Relaxed structures from a DFT study of the aqueous cleavage of the Si-B bond of SiH2(OH)-BH3⁻ (a cluster model of boron-doped silicon) by OH⁻ with N(CH3)4⁺; 3 further explicit waters, its parts already together

They can include metastable forms and fragments. Learned potentials proposed many of the starting structures.

The reactants' complex (1 B, 4 C, 25 H, 1 N, 5 O and 1 Si atoms, charge -1, singlet), relaxed in B3LYP-D4 in a continuum of water:
37
pbc="F F F"
O 1.263 1.807 -0.424
Si 1.251 1.115 -1.923
B 2.414 -0.499 -2.181
O -0.878 2.488 0.84
C -1.117 -2.325 -1.047
N -1.672 -1.698 0.196
C -0.555 -1.103 0.999
C -2.642 -0.619 -0.181
C -2.375 -2.74 1.011
O 2.482 0.624 1.517
O 0.457 1.648 3.166
O 2.346 4.16 -0.097
H -0.054 2.23 0.291
H -0.208 0.845 -2.272
H 1.561 2.217 -2.929
H 3.609 -0.181 -2.057
H 2.227 -0.953 -3.324
H 2.134 -1.371 -1.344
H -0.942 3.451 0.76
H -1.947 -2.753 -1.621
H -0.606 -1.549 -1.628
H -0.408 -3.108 -0.754
H -0.978 -0.655 1.906
H 0.152 -1.899 1.258
H -0.06 -0.335 0.397
H -3.453 -1.069 -0.765
H -3.036 -0.169 0.738
H -2.111 0.132 -0.776
H -3.188 -3.164 0.409
H -1.651 -3.52 1.277
H -2.775 -2.265 1.914
H 2.392 -0.33 1.377
H 2.019 1.053 0.71
H 1.212 1.233 2.689
H -0.097 1.995 2.43
H 1.951 3.239 -0.25
H 3.285 4.067 -0.314

The products' complex (1 B, 4 C, 25 H, 1 N, 5 O and 1 Si atoms, charge -1, singlet), relaxed in B3LYP-D4 in a continuum of water:
37
pbc="F F F"
O 1.327 -1.207 -2.881
Si 0.412 -2.267 -1.976
B 2.053 1.877 -1.846
O 0.818 -2.323 -0.428
C -2.638 1.448 1.893
N -1.457 1.505 0.973
C -1.679 0.581 -0.186
C -0.224 1.087 1.717
C -1.283 2.905 0.466
O -0.978 -2.639 1.493
O 2.733 -0.639 0.41
O 2.273 -4.361 0.454
H 1.352 -0.271 -2.586
H -1.025 -1.886 -2.142
H 0.628 -3.563 -2.684
H 2.962 1.368 -2.514
H 1.88 3.056 -2.184
H 0.993 1.257 -2.018
H 2.345 1.84 -0.641
H -3.53 1.756 1.335
H -2.46 2.128 2.734
H -2.75 0.418 2.252
H -0.808 0.644 -0.848
H -2.585 0.898 -0.714
H -1.795 -0.438 0.199
H -0.078 1.773 2.559
H 0.628 1.136 1.03
H -0.365 0.062 2.075
H -0.418 2.927 -0.206
H -1.119 3.568 1.324
H -2.193 3.195 -0.072
H -0.775 -3.508 1.868
H -0.307 -2.518 0.757
H 2.575 0.203 -0.056
H 2.009 -1.244 0.089
H 1.715 -3.608 0.098
H 1.764 -5.16 0.258

An intermediate (1 B, 4 C, 25 H, 1 N, 5 O and 1 Si atoms, charge -1, singlet), relaxed in B3LYP-D4 in a continuum of water:
37
pbc="F F F"
O -0.99 -1.88 2.131
Si -1.989 -2.362 1.015
B -3.692 -0.658 0.839
O 1.726 -1.894 1.65
C 1.033 1.843 -2.46
N 0.327 0.726 -1.755
C 0.131 1.088 -0.313
C -1.008 0.492 -2.396
C 1.151 -0.523 -1.845
O 3.87 1.3 0.493
O -0.277 0.597 3.059
O 2.346 0.572 2.466
H 3.264 1.036 1.274
H -1.646 -2.151 -0.409
H -2.45 -3.774 1.162
H -4.338 -0.275 1.799
H -4.295 -0.781 -0.212
H -2.629 -0.079 0.722
H 0.75 -1.925 1.8
H 2.006 1.998 -1.98
H 0.418 2.748 -2.379
H 1.165 1.564 -3.512
H -0.368 0.255 0.19
H -0.488 1.99 -0.261
H 1.112 1.267 0.137
H -1.594 1.416 -2.323
H -0.847 0.222 -3.446
H -1.511 -0.321 -1.862
H 2.117 -0.337 -1.361
H 0.617 -1.329 -1.329
H 1.292 -0.771 -2.903
H 1.993 -0.979 1.969
H 3.345 1.923 -0.031
H -3.534 -1.891 1.226
H -0.581 -0.276 2.706
H 0.705 0.615 2.858
H 2.869 0.555 3.281
